Simulation summary

According to DFT-r2SCAN, Al2BaO6Ti (space group P4/mmm, #123) (remark: doubtful: it includes the strain energy of another functional's geometry) has a formation energy of -2.8 eV/atom. According to DFT-r2SCAN, AlAsBSb (space group Cm, #8) (remark: doubtful: it includes the strain energy of another functional's geometry) has a formation energy of 0.1 eV/atom.